Simulation summary

crystal	space group	case	theory	remark	result
Fm-3m PbSe(100) on P-3m1 PtS2(0001)	-	-	r²SCAN+rVV10 with HSE06 band edges	this method missed its lab check	CBO (film relative to the substrate) -0.15 eV
BaV2TeO8	P21/c	V on Te's site	r²SCAN with HSE06 band edges	-	charge-state transition level (1+/0) referenced to the VBM 1.75 eV; donor ionization energy (1+/0) 2.13 eV; acceptor ionization energy (0/1-) 2.47 eV; charge-state transition level (0/1-) under the CBM 1.41 eV
Se2V	R-3m	-	r²SCAN+SOC	-	orbital magnetic moment of selenium with spins along c 0.004 Bohr magnetons; orbital magnetic moment of selenium with spins along the a axis 0.009 Bohr magnetons
BaTb2ZnO5	Pnma	-	r²SCAN	-	e⁻ polaron eff. mass 1.8 m₀; m_pol (holes) 2.7 m₀
InPt6Sb	P4/mmm	-	r²SCAN	-	absolute value of the nuclear quadrupole coupling constant of antimony 1.03 MHz; highest Sb NQR frequency 0.309 MHz
Zn2Ti3O8	P4332	electrons	r²SCAN+SOC	-	Seebeck coefficient (1e+21 cm⁻³ doping, 300 K) -32 μV/K
NiPdPt2	P4/mmm	-	r²SCAN	-	absolute value of the nuclear quadrupole coupling constant of palladium 1.41 MHz; highest Pd NQR frequency 0.423 MHz; V_zz(Pt) 1.81 ×10²¹ V/m²; η of the EFG at Pt 0.00
Ir2RhSc3Sn3	P-62m	-	r²SCAN	-	V_zz(Ir) 38.8 ×10²¹ V/m²; η of the EFG at Ir 0.00; absolute value of the nuclear quadrupole coupling constant of iridium 766 MHz; highest Ir NQR frequency 383 MHz
YRh5 deposited on InP(001)	-	-	r²SCAN	-	interfacial energy σ -1.39 J/m2
C6H2KN3O7	P21/m	-	r²SCAN+SOC	-	900 K intrinsic carrier concentration 5.4e+15 cm⁻³
CaIrO3	R-3	Ir-193 Moessbauer spectrometry	r²SCAN	-	nuclear quadrupole splitting of Ir -1.33 mm/s; V_zz(Ir) -8.62 ×10²¹ V/m²; η of the EFG at Ir 0.00
DyO3V	P21/c	-	r²SCAN+U shifted to the HSE06 gap	4f levels left out	lowest photon energy with direct absorption coefficient α_dir ≥ 1 μm⁻¹ 2.99 eV; theoretical absorption onset energy minus bandgap 0.20 eV; lowest photon energy with direct absorption coefficient α_dir ≥ 10 μm⁻¹ 3.08 eV; coefficient of direct absorption for 589 nm light 0.00 per μm; ideal solar cell efficiency η (thickness L = 0.5 μm, direct absorption) 4.1 %
InLaOSe2	P4/nmm	-	r²SCAN+SOC	The undoped crystal's own electrons and holes change the coefficient by 10 μV/K or more up to 10¹⁸ per cm³ at 900 K, and the second set's often at heavier doping and lower temperature too. Those values hang on the gap, and on giving electrons and holes the same relaxation time. r2SCAN usually makes a gap too narrow. HSE06 gives these bands a gap of 1.59 eV	Seebeck coefficient at zero doping and 600 K with 1/τ(E) ∝ DOS(E) -33 μV/K
CaNNi	P42/mmc	-	r²SCAN	-	ratio of bulk to shear moduli (K/G) 1.95; compressional wave velocity 6.72 km s⁻¹; shear-wave speed c_s 3.71 km s⁻¹; average sound velocity 4.13 km s⁻¹; Debye temperature (Θ_D) 503 K; minimum lattice thermal conductivity 1.3 W/(m K)
GaN/In0.1875Al0.8125N, coherently strained to (0001)-oriented In0.1875Al0.8125N	-	-	HSE06+SOC	this method failed a lab check: barrier for holes	VBO (first layer relative to the second layer) 0.383 eV
P6/mmm BaAg5(0001) on R-3m B(10-11)	-	-	r²SCAN+rVV10	-	interfacial dipole -1.11 eV
ferroselite (FeSe2)	-	-	HSE06+SOC	-	intrinsic S_aa(900 K) 224 μV/K; undoped b-axis Seebeck coefficient at 900 K 47 μV/K; undoped c-axis Seebeck coefficient at 900 K 229 μV/K
O3TbV	P21/c	-	HSE06	4f levels left out	theoretical minimum direct band gap 2.79 eV
Ba4BiOSb	I4mm	-	HSE06+SOC	-	S (undoped, 300 K) 3 μV/K
AgBaGa2Ir	P4/mmm	Ir-193 Moessbauer spectrometry	r²SCAN	-	nuclear quadrupole splitting of Ir -0.19 mm/s; V_zz(Ir) -1.25 ×10²¹ V/m²; η of the EFG at Ir 0.00
F12Hg3KRb2	P-1	-	r²SCAN shifted to the HSE06 gap	-	refractive index (589 nm, 32° from c) 0.92; index of refraction at 28° to the a-axis for a wavelength of 589 nm 1.46; refractive index at 589 nm in a direction 44° from the b axis 1.57
B6Ba2O13Zn2	P-1	-	r²SCAN	-	hole Fröhlich coupling constant 12.4
monoclinic HfO2	P21/c	interstitial K	r²SCAN with HSE06 band edges	further charges may be stable	charge-state transition level (1+/0) referenced to the VBM 4.92 eV; donor ionization energy (1+/0) 0.77 eV
CeLiPb2Se4	P2/m	-	r²SCAN+rVV10	-	electron occupation of the 4p subshell per selenium atom 4.7; Se 4p-band center vs. VBM (occupied states) -2.75 eV